- gallium aluminum nitride (GaAl2N3) (Imm2): PET-OMAD-S (machine-learned potential) shear modulus (Hill average) 109.1 GPa, Young's modulus (Hill average) 274.8 GPa, Poisson's ratio (Hill average) 0.259, Vickers hardness (empirical estimate) 16.48 GPa, longitudinal speed of sound in a polycrystal 8.885 km/s, transverse speed of sound in a polycrystal 5.065 km/s